clean, distorted cubic TaN(100) surface, surface Ta atom (bonded to H and 5 N, and to Si of the adsorbate; 0.4 Å below the adsorbate-free surface's top heavy atom) beside reacted SiH3(NiPr2) (split into C6H16NSi (on N and Ta) and H (on Ta)), 0.65 nm⁻² coverage; r2SCAN on r2SCAN+rVV10 geometries (remark: the thin slab distorts; the surface is metastable, as it has a lower form; other products may be lower); initial-state Bader charge of Ta (no core hole): 1.69 e; final-state partial charge on Ta from Bader analysis, including the charge of the core hole: 1.12 e